r2SCAN+SOC gives the (110) surface of MgPt2Al (space group P4/mmm) (10.2 Å film) a DOS within ~0.2 eV of EF of 0.365 states/eV per atom.
HSE06 hybrid DFT predicts that tetragonal Ag8Al(100) (space group I4/mmm) (17.1 Å thick film) (remark: doubtful) has a DOS within ~0.2 eV of EF of 0.228 states/eV per atom.